DFT results

## the reaction AlHCl* → AlCl* + H* on Rh(111)
harmonic transition-state theory on optB88-vdW//rev-vdW-DF2 results
remark: the same calculation in rev-vdW-DF2 missed its lab check on barriers; a bond is so stretched that an adsorbate may be little more than its pieces
log10 k_fwd (s⁻¹) at 200 °C: 13.0
log10 k_fwd (s⁻¹) at 300 °C: 13.1
log10 k_fwd (s⁻¹) at 400 °C: 13.1

## surface reaction CH3NC(CH2)O_ads → CH3NC(CH)O_ads + H_ads on single-crystal Ru(10-11)
harmonic transition-state theory on r2SCAN+rVV10//rev-vdW-DF2 results
remark: the same calculation in rev-vdW-DF2 missed its lab check on barriers
log10 k_fwd (s⁻¹) at 200 °C: 8.7
log10 k_fwd (s⁻¹) at 300 °C: 9.6
log10 k_fwd (s⁻¹) at 400 °C: 10.1
log10 of the reverse rate constant in s⁻¹ at 300 °C, per site at unit coverages: 7.0

## the reaction CH3O* → CH3* + O* on Cu(111)
harmonic transition-state theory on RPBE//rev-vdW-DF2 results
log10 k_fwd (s⁻¹) at 200 °C: -5.9
log10 k_fwd (s⁻¹) at 300 °C: -2.6
log10 k_fwd (s⁻¹) at 400 °C: -0.3
log10 of the reverse rate constant in s⁻¹ at 300 °C, per site at unit coverages: 3.1

## surface reaction CHCHCCH_ads → CHCCHC_ads + H_ads on single-crystal Ir(211)
harmonic transition-state theory on RPBE//rev-vdW-DF2 results
log10 k_fwd (s⁻¹) at 200 °C: 8.0
log10 k_fwd (s⁻¹) at 300 °C: 8.9
log10 k_fwd (s⁻¹) at 400 °C: 9.6
log10 of the reverse rate constant in s⁻¹ at 300 °C, per site at unit coverages: 6.8

## decomposition of adsorbed MoOBr3 to adsorbed MoOBr2 and adsorbed Br on the silicon-terminated (10-11) face of hexagonal MoSi2
harmonic transition-state theory on r2SCAN+rVV10//rev-vdW-DF2 results
remark: the same calculation in rev-vdW-DF2 missed its lab check on barriers; the surface itself rearranges; no saddle, as the path falls straight to the products
log10 k_fwd (s⁻¹) at 200 °C: 13.0
log10 k_fwd (s⁻¹) at 300 °C: 13.1
log10 k_fwd (s⁻¹) at 400 °C: 13.0
log10 of the reverse rate constant in s⁻¹ at 300 °C, per site at unit coverages: 5.3

## the reaction MoOCl4* → MoCl4* + O* on Mo(321) precovered with 10.8 O per nm², 1.11 nm² cell
harmonic transition-state theory on RPBE//rev-vdW-DF2 results
remark: the layer rearranges into a higher form than its reference, and a lower one may exist; it may split as it lands; the barrier may be far too high, as the top wasn't joined to the reactant; no saddle, as the path falls straight to the products; may be too fast, as any rise to the separated fragments isn't counted
log10 k_fwd (s⁻¹) at 200 °C: 6.7
log10 k_fwd (s⁻¹) at 300 °C: 7.7
log10 k_fwd (s⁻¹) at 400 °C: 8.4

## reaction Al(EtCp)(CH3)* → Al(CH3)* + (EtCp)* on Al-terminated RuAl(100)
harmonic transition-state theory on RPBE//rev-vdW-DF2 results
remark: only an estimate, as no saddle converged
log10 k_fwd (s⁻¹) at 200 °C: 4.8
log10 k_fwd (s⁻¹) at 300 °C: 6.3
log10 k_fwd (s⁻¹) at 400 °C: 7.4
log10 of the reverse rate constant in s⁻¹ at 300 °C, per site at unit coverages: 5.6

## reaction cyclo[CH2CH2CH2CH2CH]* → cyclo[CH2CH2CH2CHCH]* + H* on Si-terminated C49-TiSi2(021) (axes a < c < b)
harmonic transition-state theory on optB88-vdW//rev-vdW-DF2 results
remark: the same calculation in rev-vdW-DF2 missed its lab check on barriers; the barrier may be too low, as DFT didn't follow the whole path
log10 k_fwd (s⁻¹) at 200 °C: -1.8
log10 k_fwd (s⁻¹) at 300 °C: 0.7
log10 k_fwd (s⁻¹) at 400 °C: 2.5
log10 of the reverse rate constant in s⁻¹ at 300 °C, per site at unit coverages: 2.1

## Al(CH3)2Cl* fragmentation step giving Al(CH3)Cl* + CH3* on an IrAl(110) slab with an Al/Ir mixed termination
harmonic transition-state theory on optB88-vdW//rev-vdW-DF2 results
remark: the same calculation in rev-vdW-DF2 missed its lab check on barriers; only an estimate, as no saddle converged
log10 k_fwd (s⁻¹) at 200 °C: 12.9
log10 k_fwd (s⁻¹) at 300 °C: 13.1
log10 k_fwd (s⁻¹) at 400 °C: 13.1
log10 of the reverse rate constant in s⁻¹ at 300 °C, per site at unit coverages: 9.7
log10 of the probability of reaction per surface impingement from the gas at 300 °C: 0.0

## H scission step AlH2(N(CH3)3)* → AlH(N(CH3)3)* + H* on the Al termination of Al3Ti(110)
harmonic transition-state theory on RPBE//rev-vdW-DF2 results
log10 k_fwd (s⁻¹) at 200 °C: 8.3
log10 k_fwd (s⁻¹) at 300 °C: 9.2
log10 k_fwd (s⁻¹) at 400 °C: 9.8
log10 of the reverse rate constant in s⁻¹ at 300 °C, per site at unit coverages: 10.9

## CHOH(ads) → CH(ads) + OH(ads) on Al-terminated theta-CuAl2(001)
harmonic transition-state theory on RPBE//rev-vdW-DF2 results
log10 k_fwd (s⁻¹) at 200 °C: 10.5
log10 k_fwd (s⁻¹) at 300 °C: 11.0
log10 k_fwd (s⁻¹) at 400 °C: 11.4
log10 of the reverse rate constant in s⁻¹ at 300 °C, per site at unit coverages: -4.4

## CHOH* fragmentation step giving CH* + OH* on an W(110) slab
harmonic transition-state theory on r2SCAN+rVV10//rev-vdW-DF2 results
remark: the same calculation in rev-vdW-DF2 missed its lab check on barriers
log10 k_fwd (s⁻¹) at 200 °C: 12.8
log10 k_fwd (s⁻¹) at 300 °C: 12.8
log10 k_fwd (s⁻¹) at 400 °C: 12.9
log10 of the reverse rate constant in s⁻¹ at 300 °C, per site at unit coverages: -9.2

## reaction dmap* → CH3CHCH2N(CH3)CH3* + O* on Ni/Si-terminated NiSi(111), dmap: 1-dimethylamino-2-propoxide
harmonic transition-state theory on optB88-vdW//rev-vdW-DF2 results
remark: the same calculation in rev-vdW-DF2 missed its lab check on barriers; further bonds break past the saddle
log10 k_fwd (s⁻¹) at 200 °C: 3.3
log10 k_fwd (s⁻¹) at 300 °C: 5.1
log10 k_fwd (s⁻¹) at 400 °C: 6.3
log10 of the reverse rate constant in s⁻¹ at 300 °C, per site at unit coverages: -5.9

## reaction iPr-dad* → 2 CH3CH(CH3)NCH* on Al/Co-terminated CoAl(110), iPr-dad: 1,4-diisopropyl-1,4-diazabutadiene
harmonic transition-state theory on RPBE//rev-vdW-DF2 results
log10 k_fwd (s⁻¹) at 200 °C: 9.8
log10 k_fwd (s⁻¹) at 300 °C: 10.4
log10 k_fwd (s⁻¹) at 400 °C: 10.9
log10 of the reverse rate constant in s⁻¹ at 300 °C, per site at unit coverages: 3.0
log10 of the probability of reaction per surface impingement from the gas at 300 °C: -1.8